DFT results

Q: What does DFT (r2SCAN) give for an O atom (bonded to 2 In and 1 Ga; 3.77 Å from the defect) at interstitial H (charge +1; as a hydroxyl; nearest metals Ga at 2.5 Å, In at 2.7 Å, Zn at 2.8 Å, Ga at 3.1 Å and In at 3.1 Å) in In-Ga-Zn oxide (amorphous, 3:2:1 metal atomic ratio) (remark: such values missed their lab check; a learned potential made the glass; includes a lasting rearrangement of the glass)?
A: The C_Q (e²qQ/h) of ¹⁷O is -3.64 MHz and the electric-field-gradient (EFG) asymmetry η is 0.79.